[harmonic transition-state theory on r2SCAN+rVV10//rev-vdW-DF2] the reaction RuO(dmbd)* → Ru(dmbd)* + O* on Ru(10-15), dmbd: 2,3-dimethylbutadiene (remark: the same calculation in rev-vdW-DF2 missed its lab check on barriers; the barrier may be too low, as DFT didn't follow the whole path): log10 k_fwd (s⁻¹) at 200 °C = 8.0, log10 k_fwd (s⁻¹) at 300 °C = 8.9, log10 k_fwd (s⁻¹) at 400 °C = 9.6, log10 kb (s⁻¹ per site, unit coverages) at 300 °C = 4.6
[r²SCAN] diamond cubic elemental silicon, Zn on a lattice site, net spin 2 μB at charge 0 and 1 μB at charge -1 (remark: the spin is unsure; such values missed their lab check): full width at half maximum of the emission band at 0 K for hole capture at charge -1 = 0.06 eV
[r2SCAN with semicore states] a-InGaZnO4 cooled at a rate of 3 × 10¹² K/s, O atom (bonded to 2 In and 1 Ga at 1.81 to 2.12 Å), defect-free, quenched sample 1 (remark: such values missed their lab check; a learned potential made the glass): ¹⁷O QCC (C_Q) = 4.90 MHz
[transition-state theory on rev-vdW-DF2//r2SCAN+rVV10] a-SiO2 in the dried state (surface concentration of free OH: 1.4/nm²) with Si sites that are strained and exposed, reaction Ru(tmm)(CO)3 → Ru(tmm)(CO)2* + CO (Ru(tmm)(CO)3 = tricarbonyl(trimethylenemethane)ruthenium) at a full inhibitor layer of aniline (bound by aniline → C6H6N* + H*; 1.4 per nm²), 1.45 nm² cell, gas at 10 Pa (remark: not checked against measurements; an unconfirmed saddle; one patch of a glass that a learned potential made; the slab has a lower form; with estimated vibrations): log10(net TOF / s⁻¹) at 150 °C, without competing reactions = -15.8, log10(net TOF / s⁻¹) at 250 °C, without competing reactions = -13.0, log10(net TOF / s⁻¹) at 350 °C, without competing reactions = -11.1
[r2SCAN+rVV10] 3-layer stack of MoSi2N4 in AbBcBbA BcCaCcB CbBaBbC stacking, sites lettered from the bottom, anions in capitals (remark: not checked against measurements): change in average atomic-site electrostatic potential from layer 1 to layer 2 (numbered from the bottom up) = 133.3 mV, interlayer electron transfer from layer 1 up to layer 2 = -2.63 ×10¹² cm⁻², change in average atomic-site electrostatic potential from layer 2 to layer 3 (numbered from the bottom up) = -2.1 mV, interlayer electron transfer from layer 2 up to layer 3 = 0.00 ×10¹² cm⁻²
[rev-vdW-DF2] the reaction CH2CCHCCH* → CH2CCH* + CHC* on Mo(111) (remark: not checked against measurements): ΔrE for separately adsorbed species = -0.95 eV
[TASK on r2SCAN+rVV10 geometries] 2H-MoSe2 (space group P63/mmc) with As replacing 2.08% of the Se atoms (6.7×10²⁰ cm⁻³), bulk layered crystal, periodic array of neutral dopants, at the undoped r2SCAN+rVV10 lattice, no spin-orbit coupling (remark: the same calculation in HSE06 missed its lab check): calculated ΔEg (undoped host, same hole density, jellium background) = 0.006 eV
[DD-r2SCAN] monoclinic HfO2 (space group P21/c), interstitial Rh, net spin 1 μB at charge +4 and 0 μB at charge +3 (remark: an unsure charge correction; such values missed their lab check): emission bandwidth at 0 K for electron capture by a center of charge +4 = 0.50 eV
[HSE06 (relaxed in HSE06)] a-In-Ga-Zn-O (In:Ga:Zn = 1:1:2) containing an H_i defect, Fermi level at the conduction band minimum, against ½H2 (remark: a learned potential made the glass; not checked against measurements): standard deviation over samples of the lowest formation energy among all sites, charge +1 = 0.15 eV, sample-to-sample standard deviation of the defect formation energy at the lowest-energy site (q = -1, only hydride configurations counted at q = -1) = 0.22 eV
[r²SCAN] amorphous multicomponent oxide with In, Ga and Zn cations in a mole ratio of 10:1:1, O atom (bonded to 3 In; 2.90 Å from the defect) at an O vacancy (charge +2; the missing O was bonded to 3 In; nearest metals In at 2.3 Å, In at 2.5 Å, In at 3.0 Å, In at 3.2 Å and In at 3.5 Å) (remark: such values missed their lab check; a learned potential made the glass; the sign means little, as η is near 1): ¹⁷O QCC (C_Q) = 4.71 MHz, EFG asymmetry parameter η = 0.98
[r2SCAN+rVV10] β-Si3N4(0001) with 6.0 OH and 6.0 NH per nm², reaction Ru(dmbd)(CO)3 → Ru(dmbd)(CO)2* + CO (Ru(dmbd)(CO)3 = tricarbonyl(2,3-dimethylbutadiene)ruthenium), 1.50 nm² cell (remark: this method missed its lab check on barriers; the slab has a lower form): surface reaction barrier starting from the adsorbed state = 1.55 eV, ΔETS (vs. separated reactants) = 0.86 eV
[r2SCAN+rVV10] single F adatom on uncoated AlN(10-10) (remark: this method missed its lab check on barriers): activation energy for adatom hopping along the easiest direction = 0.615 eV, adatom migration barrier for hopping in the second most favourable direction = 3.163 eV